Computed values

RPBE at r²SCAN's lattice run on monoclinic HfO2 in P21/c, In on Hf's site next to N on O's site, charge +1, at a 3-fold site of O, C1 symmetry finished: nitrogen–oxygen bond distance in the defect center = 1.411 Å